amorphous gallium-zinc oxide (1:1 Ga:Zn), Ga atom (bonded to 4 O; 3.31 Å from the defect) at interstitial H (charge -1; as H on metal; nearest metals Zn at 1.7 Å, Zn at 1.7 Å, Zn at 2.8 Å, Zn at 3.1 Å and Ga at 3.2 Å) | LAK on r2SCAN geometries (remark: such values missed their lab check; a learned potential made the glass; usually not the lowest form at this charge) | quadrupole coupling C_Q of ⁷¹Ga -4.4 MHz
oxygen vacancy in amorphous In–Ga–Zn–O (In:Ga:Zn = 1:1:2), mean over sites | HSE06 (relaxed in HSE06) + transition-state theory with r2SCAN prefactors (remark: a learned potential made the glass; not checked against measurements) | log10 of the lowest-barrier hop's rate per second (charge +2, the vacancy moves, at 100 °C) 4.2
zinc-blende ZnS(110), with one H2S for each top Zn, a third of them split into SH and H, surface S atom (bonded to H, and to 2 O of the adsorbate; 0.9 Å above the adsorbate-free surface's top heavy atom) beside reacted O3 (split into HO2 (with H from the slab, on S) and HOS (with SH from the slab, on Zn)), coverage 0.82 per nm² | r2SCAN ΔSCF on r2SCAN+rVV10 geometries (remark: its lab check passed, but had no case like this; the surface is metastable, as it has a lower form; other products may be lower) | initial-state part of the S 2p3/2 shift (relative to the substrate's own line) 4.65 eV
reaction IrCp(CO)2* → IrCp(CO)* + CO* on Ir(111) precovered with 7.4 O per nm², 1.61 nm² cell | harmonic transition-state theory on optB88-vdW//rev-vdW-DF2 (remark: the same calculation in rev-vdW-DF2 missed its lab check on clean surfaces' barriers; may be too fast, as any rise to the separated fragments isn't counted) | log10 of the forward rate constant in s⁻¹ (200 °C) 11.7 | log10 of the forward rate constant in s⁻¹ (300 °C) 11.8 | log10 of the forward rate constant in s⁻¹ (400 °C) 11.9 | log10 of the reaction probability per collision from the gas (300 °C, if the layer doesn't block it) 0.0
thermally activated (plasma-free) ALD of MoSi₂ on tetragonal MoSi₂(112) with Si termination, half-cycles in the order MoO₂Br₂, SiH₃Cl, doses: 10 Pa for 2 s then 100 Pa for 10 s, with 5 s purges | a mean-field microkinetic model on RPBE//rev-vdW-DF2 (worse than guessing on published processes) (remark: this model missed its lab check; some by-products' volatility is assumed; saturation is unsure, as dense layers rebuild the surface; no growth of MoSi2, with solid SiO2 favoured; that may be false, as this functional puts deposition too far uphill) | net Mo growth per cycle (100 °C) 0.0098 atoms/nm² | net Si growth per cycle (100 °C) -0.0050 atoms/nm² | net Mo growth per cycle (300 °C) 0.00 atoms/nm² | net Si growth per cycle (300 °C) 0.018 atoms/nm²
amorphous mixed oxide of indium, gallium and zinc in the atomic proportions 3:1:2, O atom (bonded to 2 In and 2 Ga; 3.97 Å from the defect) at an O vacancy holding one H (charge -1; as H on metal; the missing O was bonded to 1 In and 3 Zn; nearest metals Zn at 1.7 Å, Zn at 1.9 Å, In at 2.0 Å, Zn at 2.1 Å and Zn at 3.3 Å) | r²SCAN (remark: not checked against measurements; a learned potential made the glass; it may ionize in a larger cell; metals trap two of the electrons, and in HSE06 such forms are almost never as stable as charge +1; without the cell's charged background, about 0.2 eV higher per unit of positive charge; with the core hole its sign may differ) | initial-state O 1s binding-energy shift (relative to its element's mean in the defect-free film) 0.12 eV | initial-state O 1s binding-energy shift (relative to the same atom without the defect) -0.06 eV
hafnon (HfSiO₄), V_O–Ti_Hf pair, charge +2 | r²SCAN | Bader charge of O (one atom 3.9 Å from the defect's centre) -1.45 e | Bader charge of O (one atom 5.2 Å from the defect's centre) -1.61 e
orthorhombic ZrSi₂ (Cmcm, No. 63), carbon trapped by the zirconium vacancy, C next to 3 Si and 1 Zr, including the vacancy's formation, C taken from diamond, removed Zr referred to the pure element | PBEsol on rescaled r2SCAN geometries (remark: not checked against measurements) | solution energy (without zero-point energy) 5.37 eV
H₃PO₄-assisted Ge-Si hydrolysis step in aqueous etching of SiGe (modeled by the GeH(SiH₃)(OH)-SiH₃ cluster), 3 further explicit waters, etchant at 1 mol/L, direct path with no adduct | r2SCAN-D4/SMD//B3LYP-D4 (remark: this method missed its lab check; in ωB97M-V/SMD it lies below a neighboring minimum, so is no barrier from that side) | Gibbs energy of the second transition state relative to the separated reactants (H transfer, 25 °C) 153.2 kJ/mol | Gibbs energy of the third transition state relative to the separated reactants (2 H transfers, 25 °C) 149.5 kJ/mol
monoclinic BiSbTe₃ (P2/m, No. 10), point defect S_Te, an ordered alloy, on the 2n site with 1 Sb + 2 Bi neighbours at a mean 3.04 Å | DD-RSH-CAM | distance from the S atom to its nearest neighbour, Sb (charge 0) 2.60 Å | displacement of the S atom from the lattice site (charge 0) 0.49 Å
monoclinic HfO₂ (P2₁/c, No. 14), Lu_Hf–Lu_Hf pair, charge -1, spin 1/2, about C1 symmetry, nucleus: O with 2 Hf at 2.01 to 2.03 Å and 1 Lu at 2.25 Å, 2.79 Å from the atom with the most spin | DD-PBE0 on HSE06 geometries (remark: this charge is never the stable one) | isotropic ¹⁷O hyperfine coupling a -2.40 MHz | axial ¹⁷O hyperfine coupling b (A∥ = a + 2b) -4.09 MHz | quadrupole coupling eQVzz/h of ¹⁷O 1.03 MHz | net spin on the atom (in its Voronoi cell) 0.021 electrons
amorphous indium-zinc oxide (5:1 In:Zn), In atom (bonded to 5 O; 3.44 Å from the defect) at interstitial H (charge -1; as H on metal; nearest metals Zn at 1.7 Å, In at 2.0 Å, Zn at 2.5 Å, Zn at 3.2 Å and In at 3.3 Å) | r²SCAN (remark: not checked against measurements; a learned potential made the glass; usually not the lowest form at this charge; without the cell's charged background, about 0.2 eV higher per unit of positive charge; with the core hole its sign may differ) | initial-state In 1s binding-energy shift (relative to its element's mean in the defect-free film) -0.16 eV | initial-state In 1s binding-energy shift (relative to the same atom without the defect) 0.08 eV